Calculations on a C atom (bonded to O and Mo; one of 6 alike) of intact adsorbed Mo(CO)6 on hydroxylated ($\bar{1}$11) facet of m-HfO$_2$ bearing 2.3 terminal and 2.3 bridging OH groups plus 2.3 adsorbed H$_2$O per nm² (coverage 0.76 per nm²) with r²SCAN on r²SCAN+rVV10 geometries (remark: less sure, as electrons probably drifted into a level that the hole pulls down) yield a Bader charge of C with the core hole (hole charge included) of 0.41 e and a Bader electron gain ΔN of the adsorbate in response to core ionization (overestimates the transferred charge) of 0.07.
Calculations on La on Ta's site in amorphous Ta50C25N25 (mean over sites) with RPBE on r²SCAN geometries (remark: not checked against measurements; a learned potential made the glass) yield a ΔE$_{sub}$, reference: bulk La, bulk Ta of 2.16 eV.